- C13H16ClCuN3O3 (space group P-1): r2SCAN+rVV10 heat of formation -0.3 eV per atom
- NiCePH<sub>2</sub> (space group No. 194): r2SCAN heat of formation -0.9 eV per atom
- scandium indium chloride ScIn<sub>4</sub>Cl<sub>7</sub> (space group No. 12): r2SCAN+rVV10 heat of formation -1.5 eV per atom
- Ba<sub>2</sub>CuAg intermetallic (space group No. 26): r2SCAN heat of formation -0.1 eV per atom
- AlKPo<sub>2</sub> (space group No. 140): r2SCAN+rVV10 heat of formation -0.7 eV per atom
- holmium cobalt silicide HoCoSi<sub>2</sub> (space group No. 63): r2SCAN heat of formation -0.8 eV per atom
- Ni4CuSn (space group C2/m): r2SCAN heat of formation 0.0 eV per atom
- Ca<sub>8</sub>Mg<sub>2</sub>Au intermetallic (space group No. 12): r2SCAN heat of formation -0.2 eV per atom
- ZnCuGe<sub>2</sub>O<sub>6</sub> (space group No. 15): r2SCAN heat of formation -1.5 eV per atom
- calcium zinc germanide Ca<sub>3</sub>Zn<sub>4</sub>Ge<sub>4</sub> (space group No. 71): r2SCAN heat of formation -0.5 eV per atom
- TiNi14Ga (space group P4/mmm): r2SCAN heat of formation -0.1 eV per atom
- CsPmIn2Br6 (space group R3): r2SCAN+rVV10 heat of formation -1.5 eV per atom
- Ba4FeTa10O30 (space group Imm2): r2SCAN+U heat of formation -3.3 eV per atom
- Ruddlesden-Popper Cr<sub>2</sub>Sr<sub>3</sub>O<sub>7</sub>: r2SCAN+U heat of formation -2.7 eV per atom
- BaAu<sub>12</sub> intermetallic (space group No. 139): r2SCAN heat of formation -0.2 eV per atom
- Y<sub>4</sub>Cu<sub>5</sub>Zn<sub>3</sub> intermetallic (space group No. 6): r2SCAN heat of formation -0.3 eV per atom
- SrAgAu<sub>2</sub>Ga<sub>2</sub> intermetallic (space group No. 164): r2SCAN heat of formation -0.5 eV per atom
- titanium tantalum phosphide Ti<sub>5</sub>Ta<sub>5</sub>P<sub>6</sub> (space group No. 38): r2SCAN heat of formation -1.0 eV per atom
- MnCo<sub>2</sub> intermetallic (space group No. 65): r2SCAN heat of formation -0.2 eV per atom
- zirconium cobalt ruthenium boride Zr<sub>2</sub>CoRu<sub>5</sub>B<sub>2</sub> (space group No. 127): r2SCAN heat of formation -0.5 eV per atom
- TiMo<sub>2</sub>Cr intermetallic (space group No. 216): r2SCAN heat of formation 0.0 eV per atom
- YSc<sub>2</sub> intermetallic (space group No. 63): r2SCAN heat of formation 0.0 eV per atom
- magnesium niobium boride MgNbB<sub>4</sub> (space group No. 71): r2SCAN heat of formation -0.5 eV per atom
- Fe<sub>2</sub>Co<sub>3</sub> intermetallic (space group No. 166): r2SCAN heat of formation -0.1 eV per atom
- Mg<sub>2</sub>CrPd<sub>9</sub> intermetallic (space group No. 123): r2SCAN heat of formation -0.4 eV per atom
- WCrNi<sub>14</sub> intermetallic (space group No. 123): r2SCAN heat of formation 0.0 eV per atom
- C<sub>16</sub>H<sub>19</sub>OP (space group No. 7): r2SCAN+rVV10 heat of formation -0.1 eV per atom
- silver fluoride Ag<sub>5</sub>F<sub>6</sub> (space group No. 12): r2SCAN heat of formation -1.2 eV per atom
- Cd2TeSe (space group R3m): r2SCAN+rVV10 heat of formation -0.6 eV per atom
- Y<sub>7</sub>Sc intermetallic (space group No. 225): r2SCAN heat of formation 0.1 eV per atom
- cesium silver scandium telluride CsAg<sub>2</sub>Sc<sub>3</sub>Te<sub>6</sub> (space group No. 12): r2SCAN+rVV10 heat of formation -1.1 eV per atom
- titanium ruthenium boride TiRuB (space group No. 55): r2SCAN heat of formation -0.8 eV per atom